Pb3CdSe4 [Amm2] | vdW-DF3-opt1 | calculated lowest direct band-gap energy E_dir 0.656 eV
CoNiGeSi3 [R3m] | HSE06 (remark: without LO-TO splitting) | top zone-centre optical mode 387 cm^-1
Ti2Co2Cu2PbAl [P-4m2] | r²SCAN | heat of formation -0.2 eV atom⁻¹
Rh4PdNi [Amm2], using the Co4PdNi cell parameters | r²SCAN | mean nearest-neighbor separation 2.498 Å | Rh-site bond length averaged over the 12 nearest neighbours 2.537 Å